Simulation summary

[PET-OMAD-S (machine-learned potential)] AgCuPS4 [I-4]: formation energy = -0.20 eV per atom
[AM05] K2AcLaTe4 [P2/m] (remark: doubtful: it includes the strain energy of another functional's geometry): formation energy = -1.44 eV per atom
[DFT (PBEsol)] Cu2NiO2 [R-3m]: formation energy = -0.42 eV per atom
[r2SCAN meta-GGA] TaGeAs [I4mm]: formation energy = -0.22 eV per atom